{"compound": "Hf2ZrSiO8", "space_group": "I-4m2", "method": "LAK", "calculated band gap [eV]": 4.7}
{"compound": "tin zinc sulfide SnZnS₂", "space_group": "P4mm", "system": "under 2 GPa pressure", "method": "r²SCAN+rVV10", "calculated band gap [eV]": 0.0}
{"compound": "Al₃B₅As₈", "space_group": "Cm", "system": "+1% biaxial strain parallel to (010)", "method": "r2SCAN", "calculated band gap [eV]": 0.0}
{"compound": "lead indium zirconium oxide PbIn₂ZrO₆", "space_group": "R32", "system": "under 4.5 GPa pressure", "method": "PBEsol", "calculated band gap [eV]": 1.8}
{"compound": "MgCdSSe", "space_group": "P3m1", "system": "(0001) in-plane biaxial strain of +1.5%, no out-of-plane cell relaxation", "method": "PBE", "calculated band gap [eV]": 1.5}
{"compound": "gallium antimonide GaSb", "space_group": "Pm3̄m", "system": "constrained to the InSb lattice", "method": "LDA", "calculated band gap [eV]": 0.0, "lab value": "unstrained GaSb (sphalerite, F-43m): band gap 0.72 eV"}
{"compound": "scandium indium gallium oxide Sc₂InGaO₆", "space_group": "R3", "method": "HSE06", "calculated band gap [eV]": 4.6}
{"compound": "SiGe", "space_group": "Pmma", "system": "-1% biaxial strain parallel to (001)", "method": "HSE06@PBE", "calculated band gap [eV]": 0.8, "lab value": "Si0.5Ge0.5 (alloy, amorphous): optical gap 1.43 eV (film, hydrogenated a-Si,Ge:H, about 50 at.% Ge, magnetron sputtered, Tauc plot)"}